Simulation summary

LAK on r2SCAN geometries run on amorphous InGaZnO4 of low density (4.75 g/cm³), O atom (bonded to 1 In, 1 Ga and 2 Zn; 3.12 Å from the defect) at an O vacancy (charge 0; the missing O was bonded to 3 In and 1 Ga; nearest metals In at 1.6 Å, In at 2.2 Å, In at 2.5 Å, Ga at 2.6 Å and Zn at 3.4 Å) (remark: such values missed their lab check; a learned potential made the glass; the sign means little, as η is near 1) finished: C_Q(¹⁷O) = 2.50 MHz